Computed values

Ge11Si in P3m1, Ga at the Ge position (Ga(Ge)) (site 9 of 11), 9.09% Ga / DFT-PBEsol / unit-cell parameter a: 3.993 angstrom / lattice parameter c: 19.79 angstrom / average distance from the dopant site to its 4 nearest neighbors: 2.476 angstrom / change in cell volume per atom: 0.298 %